Calculated properties

formula; space group; method; Vickers hardness (empirical estimate) [GPa]; longitudinal speed of sound in a polycrystal [km/s]; transverse speed of sound in a polycrystal [km/s]; elastic Debye temperature [K]
Si5Ge3; P-43m; r2SCAN+rVV10; 9.634; 7.040; 4.240; 506.3
GaAl2In3N6; P31m; r²SCAN; 11.91; 6.809; 3.676; 518.3